compound & space group & functional & remark & FeCo$_2$Ni$_2$–FeCo$_2$Pd$_2$ mixing energy (C2/m endmembers as reference) [meV/atom] \\
\hline
Fe2Co4Ni3Pd & P1 & r2SCAN & doubtful: it includes the strain energy of another functional's geometry & 15.85 \\